Simulation summary

Ga4Al2N3P3 (R3) | r2SCAN meta-GGA | V/N 15.3 Å³ per atom
stannite Cu2ZnSiTe4 (I-42m), cadmium at the silicon position, 1 out of 4 | HSE06 hybrid DFT | computed widest DOS gap near the Fermi level EF 0.595 eV | computed electronic gap between occupied and empty levels 0.000 eV; vs observed: undoped Cu2ZnSiTe4 (stannite, I-42m): band gap 1.47 eV (300 K, direct)